Q: What does SevenNet-0+D3(BJ) (machine-learned potential) give for O$_{i}$ (q = 0) in trigonal HfZrSSe$_{3}$ [#156] (supercell size: 48 atoms, reference: pure elements)?
A: The defect formation enthalpy ΔH$_{f}$ is -1.55 eV.